compound & system & functional & remark & result \\
\hline
Si(110) surface with each topmost Si atom bonded to one F atom & etch step (*Si)(*SiF)SiF2 + F2(g) → (*Si)SiF3 + *SiF2 (F2 breaking the Si-Si chain bond; once the site has reacted with 1 F2), supercell cross-section 1.25 nm² & HSE06-D3(BJ)//r2SCAN+rVV10 with a ωB97M-V cluster correction & not checked against measurements & reactant adsorption energy (negative if bound) -0.11 eV \\
α-cristobalite SiO2(101) with 4.9 single silanols per nm² & reaction O-AlMe2* + O3 → O-AlMe(OOOMe)* (oxidant's insertion; following O-H* + AlMe3 → O-AlMe2* + CH4; the grafted Al is bonded to one O and one OH of the surface), 1.63 nm² cell & ωB97M-V//r2SCAN+rVV10 & not checked against measurements; the surface has already gained unpaired spins & adsorption energy before reaction (negative if bound) -0.50 eV \\
(100) germanium with a 2×1 dimer reconstruction and every dimer atom singly H-terminated & etch step (*Ge)2(*GeH)Ge(CH3) + HF(g) → (*Ge)2GeF(CH3) + *GeH2 (HF breaking the Ge-Ge dimer bond), supercell cross-section 1.28 nm² & HSE06-D3(BJ)//r2SCAN+rVV10 with a ωB97M-V cluster correction & not checked against measurements & reactant adsorption energy (negative if bound) -0.15 eV; ΔE_rxn from isolated reactants to product -0.43 eV \\
β-Si3N4(0001) with a mixed termination of 6.0 NH2 nm⁻² and 6.0 NH nm⁻² & etch step (*N)2(*NH)SiH + HF(g) → (*N)2SiHF···*NH2 (HF adding across the Si-N back bond (to *NH)), supercell cross-section 1.50 nm² & HSE06-D3(BJ)//r2SCAN+rVV10 with a CCSD(T) cluster correction & not checked against measurements & reactant adsorption energy (negative if bound) -0.72 eV \\
hydroxylated α-Al2O3(0001) with 15.3 bridging OH per nm² & reaction O-H* + InEt3 → O-InEt2* + C2H6 (first ligand exchange), slab area 1.37 nm² per cell & RPBE//r2SCAN+rVV10 & not checked against measurements & reactant adsorption energy (negative if bound) 0.31 eV; reaction energy after byproduct desorption, relative to the separated reactants -0.67 eV; reaction energy ΔEr before product desorption, referenced to the separated reactants -0.39 eV; gaseous product desorption energy -0.29 eV \\